crystal  functional  remark  formation energy [eV atom⁻¹]
ilmenite-type zinc metastannate  PBE  doubtful: it includes the strain energy of another functional's geometry  -1.39